First-principles data

bare p(2×2) buckled-dimer (100) surface of silicon modified by adding 1.7 HCl per square nanometer, recoil ejection of H from the surface, kick along the outward normal to the H atom, which has 1 H-Si bond to the surface and lies 0.51 Å below the highest atom, 1.18 nm² cell at 0 K by r²SCAN (remark: Bader's method divides the host's own bonds unreliably) -> mean Bader charge of the Si bonded to it (before the kick) 0.60 e